formula	symmetry	case	theory	computed minimum direct energy gap [eV]	measured
α-rhombohedral B	-	-	r2SCAN0	3.075	B (amorphous): smallest direct gap = 1.38 eV (film, from spectral dependence of imaginary permittivity, optical constants)
TiSiC2	P3m1, trigonal	under uniaxial strain of +2% in the [0001] direction	GGA-PBEsol	1.042	-